Relaxed structures from a DFT study of the reaction Cl* + H* → HCl(g) (recombinative desorption) at two top atoms that face each other across a trough (In-Cl and Sb-H) on otherwise clean InSb(110)

They can include metastable forms and reference structures, such as a clean host or a free molecule. Learned potentials proposed many of the starting structures, and made any amorphous part.

A slab (ClH13In30Sb30), relaxed in r2SCAN+rVV10 with the first 24 atoms held:
74
Lattice="13.8336 0 0 0 13.0424 0 0 0 25" pbc="T T F"
H 0 1.01 6
H 4.611 1.01 6
H 9.222 1.01 6
H 2.306 3.898 6.024
H 6.917 3.898 6.024
H 11.528 3.898 6.024
H 0 7.532 6
H 4.611 7.532 6
H 9.222 7.532 6
H 2.306 10.419 6.024
H 6.917 10.419 6.024
H 11.528 10.419 6.024
In 0 0 7.429
In 4.611 0 7.429
In 9.222 0 7.429
Sb 2.306 4.891 7.429
Sb 6.917 4.891 7.429
Sb 11.528 4.891 7.429
In 0 6.521 7.429
In 4.611 6.521 7.429
In 9.222 6.521 7.429
Sb 2.306 11.412 7.429
Sb 6.917 11.412 7.429
Sb 11.528 11.412 7.429
In 2.303 3.169 9.693
In 6.929 3.166 9.686
In 11.521 3.172 9.689
In 2.308 9.667 9.657
In 6.911 9.683 9.684
In 11.532 9.68 9.683
Sb 4.615 1.542 9.754
Sb 9.227 1.525 9.761
Sb 13.828 1.54 9.753
Sb 0.001 8.04 9.773
Sb 4.613 8.043 9.758
Sb 9.221 8.059 9.759
Sb 6.934 4.761 12.027
Sb 11.512 4.775 12.03
In 4.621 6.384 12.022
In 9.216 6.43 12.045
Sb 2.306 11.292 11.977
Sb 6.923 11.27 12.044
Sb 11.519 11.275 12.039
In 4.626 12.916 12.009
In 9.217 12.927 12.041
In 13.821 12.913 12.007
Sb 2.311 4.745 12.053
In 0.003 6.39 12.055
Sb 0.007 1.613 14.245
In 2.355 9.577 14.231
Sb 4.636 1.6 14.263
Sb 9.196 1.561 14.319
Sb 4.636 7.96 14.327
In 11.5 3.217 14.416
Sb 13.825 8.037 14.362
Sb 9.206 8.059 14.362
In 6.868 9.678 14.417
In 11.523 9.694 14.414
In 2.332 3.264 14.508
In 6.922 3.285 14.469
In 9.194 12.453 16.101
In 4.915 12.582 16.098
In 13.561 12.594 16.067
In 0.028 5.88 16.174
In 9.185 5.9 16.169
Sb 2.315 11.44 16.415
In 4.595 6.227 16.571
Sb 11.518 4.528 16.931
Sb 2.333 4.544 17.002
Sb 6.876 4.56 16.977
Sb 6.969 10.971 16.988
Sb 11.472 11.028 16.959
H 2.304 10.371 17.734
Cl 4.534 7.992 18.243
